Calculated properties

crystal & space group & functional & result & experiment \\
\hline
TaTi$_{5}$C$_{3}$ & No. 12 & r2SCAN & states at the Fermi level 0.53 per eV per atom & - \\
SiC (silicon carbide) & No. 156 & r2SCAN & bulk over shear modulus 1.13; longitudinal sound speed 12.4 km/s; transverse sound speed 7.92 km/s; mean sound speed 8.71 km/s; Debye temperature 1190 K; minimum lattice thermal conductivity 3.3 W/(m K) & SiC (phase not stated): longitudinal speed of sound 12.18 km/s (ceramic, SiC-B grade, density 3.23 g/cm3), transverse speed of sound 7600 m/s (ceramic, 1.8% porosity), Debye temperature 1200 K (298 K) \\
GaHoRb$_{2}$I$_{6}$ & No. 148 & r2SCAN+rVV10 & volume 43 Å³ per atom & - \\
CuRhLa & No. 187 & r2SCAN & nearest neighbours (Rh–Cu) 2.47 Å; nearest neighbours (La–Rh) 3.17 Å & - \\
La$_{6}$Si$_{2}$Bi & No. 71 & r2SCAN & plasma frequency 1.62 eV; rms Fermi velocity 2.15 ×10⁵ m/s; resistivity times mean free path 43.3 ×10⁻¹⁶ Ω m²; lowest plasma frequency 1.55 eV; highest plasma frequency 1.68 eV; resistivity times mean free path along best axis 40.4 ×10⁻¹⁶ Ω m² & - \\
HfSc$_{5}$P$_{6}$ & No. 12 & r2SCAN & states at the Fermi level per eV per atom of its element (Sc 3d) 0.23; states at the Fermi level per eV per atom of its element (Hf 5d) 0.31; states at the Fermi level per eV per atom of its element (P 3p) 0.065 & - \\
Hf$_{3}$CP$_{2}$ & No. 164 & r2SCAN & volume 16 Å³ per atom & - \\
SnAlLa & No. 187 & r2SCAN & mean Bader charge (La) 1.34 e; mean Bader charge (Al) 0.65 e; mean Bader charge (Sn) -1.99 e & - \\
Ni$_{5}$O$_{8}$ & No. 166 & r2SCAN+U & net moment 0.0 μB per atom & - \\
chalcopyrite SnMgSb$_{2}$ & - & r2SCAN+rVV10 & electron mass (in the ab plane) 0.11 m_e; electron mass (along c) 0.10 m_e & - \\
CuPbRb$_{2}$F$_{6}$ & No. 87 & r2SCAN & electron density of states mass 13 m_e; effective density of conduction states at 300 K 1.2e+21 per cm³; distance to the next conduction band of its spin 2.98 eV; hole mass 1.8 m_e; hole density of states mass 2.2 m_e; effective density of valence states at 300 K 8.2e+19 per cm³ & - \\
Rb2P3 & Fmmm & r2SCAN+rVV10 & mean Bader charge (Rb) 0.78 e; mean Bader charge (P) -0.52 e & - \\